{"compound": "ZnNdAsO(101) surface", "space_group": "#129", "system": "As termination above ZnO", "method": "r2SCAN meta-GGA", "remark": "4f levels left out", "energy of occupied surface states above the valence band maximum [eV]": 0.18, "directionally averaged tensile surface stress [N/m]": 1.0}
{"compound": "CrTbTeO6(0001) surface", "space_group": "#163", "system": "half a plane of Tb termination above 3 O", "method": "r²SCAN+U", "remark": "4f levels left out", "energy of occupied surface states above the valence band maximum [eV]": 0.85, "directionally averaged tensile surface stress [N/m]": -4.7}
{"compound": "ScGaB2O6(01-12) surface", "space_group": "#148", "system": "BO termination above 2 O", "method": "r2SCAN meta-GGA", "energy of occupied surface states above the valence band maximum [eV]": 0.75, "directionally averaged tensile surface stress [N/m]": 1.1}
{"compound": "Rb2WO4 (rubidium tungstate)", "space_group": "#12", "system": "(001) surface plane, O termination above O and Rb", "method": "r2SCAN meta-GGA", "energy of occupied surface states above the valence band maximum [eV]": 0.11, "directionally averaged tensile surface stress [N/m]": 0.4}
{"compound": "RbVO2(SeO4)·3H2O", "space_group": "P21", "system": "(100) surface, ending in O (out of OSe) over H (out of OH), O (out of OH), O, Se (out of OSe) and H", "method": "r2SCAN meta-GGA", "energy of occupied surface states above the valence band maximum [eV]": 0.17, "directionally averaged tensile surface stress [N/m]": 0.4}
{"compound": "K2NaCoC6N6(001) surface", "space_group": "#14", "system": "N termination above K and C", "method": "r2SCAN meta-GGA", "energy of occupied surface states above the valence band maximum [eV]": 0.21, "directionally averaged tensile surface stress [N/m]": -0.1}
{"compound": "Ba3CoRu2O9", "space_group": "Cmcm", "system": "(001) surface, ending in half a plane of Co over BaO3", "method": "r²SCAN+U", "energy of occupied surface states above the valence band maximum [eV]": 0.31, "directionally averaged tensile surface stress [N/m]": -0.7}
{"compound": "Ni2Sr3O6(11-20) surface", "space_group": "#167", "system": "2 Sr termination above 2 O", "method": "r²SCAN+U", "energy of occupied surface states above the valence band maximum [eV]": 0.37, "directionally averaged tensile surface stress [N/m]": 1.8}
{"compound": "AlSiO4H(10-1) surface", "space_group": "#14", "system": "O termination above H", "method": "r2SCAN meta-GGA", "energy of occupied surface states above the valence band maximum [eV]": 0.36, "depth of empty surface states below the conduction band minimum [eV]": 0.66, "directionally averaged tensile surface stress [N/m]": 0.3}
{"compound": "La2Si3O9(10-11) surface", "space_group": "#176", "system": "SiO termination above O", "method": "r2SCAN meta-GGA", "energy of occupied surface states above the valence band maximum [eV]": 0.65, "directionally averaged tensile surface stress [N/m]": -0.1}
{"compound": "LaInO3 (lanthanum indate)", "space_group": "#185", "system": "(10-10) surface plane, O termination above LaInO, O and LaInO3", "method": "r2SCAN meta-GGA", "energy of occupied surface states above the valence band maximum [eV]": 0.29, "directionally averaged tensile surface stress [N/m]": 0.4}
{"compound": "alpha-praseodymium metaborate(010) surface", "system": "2 B termination above 2 O", "method": "r2SCAN meta-GGA", "remark": "4f levels left out", "energy of occupied surface states above the valence band maximum [eV]": 0.10, "directionally averaged tensile surface stress [N/m]": 0.5}
{"compound": "normal spinel magnesium orthotitanate(110) surface", "system": "half a plane of MgO2 termination above MgTiO2", "method": "r2SCAN meta-GGA", "energy of occupied surface states above the valence band maximum [eV]": 0.70, "depth of empty surface states below the conduction band minimum [eV]": 0.20, "directionally averaged tensile surface stress [N/m]": -0.5}
{"compound": "LiBiF6", "space_group": "R-3", "system": "(10-14) surface, ending in half a plane of F over half a plane of F and LiBiF2", "method": "r2SCAN meta-GGA", "energy of occupied surface states above the valence band maximum [eV]": 0.63, "directionally averaged tensile surface stress [N/m]": 0.2}
{"compound": "VSrF5(001) surface", "space_group": "#14", "system": "F termination above F and F", "method": "r²SCAN+U", "energy of occupied surface states above the valence band maximum [eV]": 0.19, "directionally averaged tensile surface stress [N/m]": 0.6}
{"compound": "Cu2SrBaO4(110) surface", "space_group": "#38", "system": "Cu2SrBaO4 termination above Cu2SrBaO4", "method": "r2SCAN meta-GGA", "energy of occupied surface states above the valence band maximum [eV]": 0.17, "depth of empty surface states below the conduction band minimum [eV]": 0.42, "directionally averaged tensile surface stress [N/m]": 1.2}
{"compound": "rhombohedral perovskite CuLaO3(10-11) surface", "system": "half a plane of LaO termination above O", "method": "r2SCAN meta-GGA", "energy of occupied surface states above the valence band maximum [eV]": 0.15, "directionally averaged tensile surface stress [N/m]": 0.8}
{"compound": "Ba2Al2S5", "space_group": "C2/c", "system": "(110) surface, ending in BaAl over 2 S", "method": "r²SCAN+rVV10", "energy of occupied surface states above the valence band maximum [eV]": 0.18, "depth of empty surface states below the conduction band minimum [eV]": 0.59, "directionally averaged tensile surface stress [N/m]": 0.2}
{"compound": "LiHSeO3", "space_group": "P212121", "system": "(010) surface, ending in O over O and LiH", "method": "r2SCAN meta-GGA", "energy of occupied surface states above the valence band maximum [eV]": 0.10, "directionally averaged tensile surface stress [N/m]": 0.2}
{"compound": "SmCuO2", "space_group": "R-3m", "system": "(01-15) surface, ending in half a plane of SmO2 over Cu", "method": "r2SCAN meta-GGA", "remark": "4f levels left out", "energy of occupied surface states above the valence band maximum [eV]": 0.55, "depth of empty surface states below the conduction band minimum [eV]": 0.73, "directionally averaged tensile surface stress [N/m]": 1.1}
{"compound": "AgMnP2O8(10-1) surface", "space_group": "#12", "system": "O termination above O and 2 O", "method": "r2SCAN meta-GGA", "energy of occupied surface states above the valence band maximum [eV]": 0.14, "depth of empty surface states below the conduction band minimum [eV]": 0.11, "directionally averaged tensile surface stress [N/m]": 1.6}
{"compound": "β-silicon triboride(110) surface", "system": "B termination above 2 B", "method": "r2SCAN meta-GGA", "energy of occupied surface states above the valence band maximum [eV]": 0.22, "depth of empty surface states below the conduction band minimum [eV]": 0.15, "directionally averaged tensile surface stress [N/m]": -1.3}
{"compound": "Ba3MgRu2O9", "space_group": "P63/mmc", "system": "(10-10) surface, ending in half a plane of Ba2Mg2 over O", "method": "r2SCAN meta-GGA", "energy of occupied surface states above the valence band maximum [eV]": 0.35, "directionally averaged tensile surface stress [N/m]": 0.0}
{"compound": "BaNiS2O8(11-1) surface", "space_group": "#12", "system": "half a plane of BaO2 termination above SO", "method": "r²SCAN+U", "energy of occupied surface states above the valence band maximum [eV]": 0.41, "depth of empty surface states below the conduction band minimum [eV]": 0.81, "directionally averaged tensile surface stress [N/m]": 0.2}
{"compound": "KNbO3 (potassium niobate)", "space_group": "#38", "system": "(100) surface plane, half a plane of KO termination above NbO2", "method": "r2SCAN meta-GGA", "energy of occupied surface states above the valence band maximum [eV]": 0.15, "directionally averaged tensile surface stress [N/m]": 2.7}
{"compound": "YGaF6", "space_group": "Fm-3m", "system": "(110) surface, ending in 2 F over YGaF2", "method": "r2SCAN meta-GGA", "energy of occupied surface states above the valence band maximum [eV]": 3.07, "depth of empty surface states below the conduction band minimum [eV]": 0.82, "directionally averaged tensile surface stress [N/m]": 0.0}
{"compound": "CdI2-type cobalt(II) bromide(10-11) surface", "system": "Br termination above Co", "method": "r²SCAN+U+rVV10", "energy of occupied surface states above the valence band maximum [eV]": 0.31, "directionally averaged tensile surface stress [N/m]": 0.5}
{"compound": "BaLi3NaB6O12(10-11) surface", "space_group": "#148", "system": "O termination above Li, B, O, O and 2 O", "method": "r2SCAN meta-GGA", "energy of occupied surface states above the valence band maximum [eV]": 1.14, "depth of empty surface states below the conduction band minimum [eV]": 0.86, "directionally averaged tensile surface stress [N/m]": 0.5}
{"compound": "CoC4N6", "space_group": "Pnnm", "system": "(110) surface, ending in N over 2 C", "method": "r2SCAN meta-GGA", "energy of occupied surface states above the valence band maximum [eV]": 0.47, "directionally averaged tensile surface stress [N/m]": 0.2}
{"compound": "CeRbSe2(10-11) surface", "space_group": "#166", "system": "half a plane of Rb termination above Se", "method": "r²SCAN+rVV10", "energy of occupied surface states above the valence band maximum [eV]": 0.17, "directionally averaged tensile surface stress [N/m]": 0.3}
{"compound": "Rh2O3(II)-type ferric oxide(001) surface", "system": "half a plane of O termination above O and Fe", "method": "r²SCAN+U", "energy of occupied surface states above the valence band maximum [eV]": 0.34, "depth of empty surface states below the conduction band minimum [eV]": 0.39, "directionally averaged tensile surface stress [N/m]": 1.2}
{"compound": "ZnRb2H4(010) surface", "space_group": "#62", "system": "H termination above Rb2ZnH2", "method": "r2SCAN meta-GGA", "energy of occupied surface states above the valence band maximum [eV]": 0.16, "depth of empty surface states below the conduction band minimum [eV]": 0.34, "directionally averaged tensile surface stress [N/m]": 0.0}